First-principles data

LaCu2Si2 (I4/mmm) by RPBE (remark: not checked against measurements) → squared Drude plasma frequency (ħω_p)² along a 22.3 eV², c-axis Drude plasma energy squared 22.5 eV²
Lu2Au2In (P4/mbm) by RPBE (remark: not checked against measurements; the lattice has imaginary phonons at 295 K in one or more functionals) → squared Drude plasma frequency (ħω_p)² along a 10.9 eV², c-axis Drude plasma energy squared 31.1 eV²
Au₃Hf (Pmmn), in the setting with a < b by GGA-PBEsol (remark: not checked against measurements) → squared Drude plasma frequency (ħω_p)² along a 19.9 eV², square of the intraband plasma energy along the b axis 32.7 eV², c-axis Drude plasma energy squared 12.6 eV²